Simulation summary

At the r2SCAN+rVV10 level, an O atom (in H3O3Si; bonded to O and Si) of the adsorbed product of the step O-SiH3* + O3 → O-SiH2(OOOH)* (earlier: SiH3(NiPr2) binds at O-H and loses NiPr2 as HNiPr2) on hydroxylated α-cristobalite SiO2(101) (single silanols, 4.9 OH/nm²) (coverage 0.61 per nm²) (remark: the product may have lower forms) shows a bond length O-O of 1.47 Å, a bond length O-Si of 1.67 Å and a height above the adsorbate-free surface's top heavy atom of 2.0 Å.

At the r2SCAN+rVV10 level, an O atom (bonded to O and Hf of the surface) of reacted O3 (split into O2 (on Hf) and O (on Hf and O)) on bare monoclinic HfO2(001) (coverage 0.95 per nm²) (remark: the surface is metastable, as it has a lower form; other products may be lower) shows a bond length O-O (to the surface) of 1.32 Å, a bond length O-Hf (to the surface) of 2.22 Å and a height above the adsorbate-free surface's top heavy atom of 0.8 Å.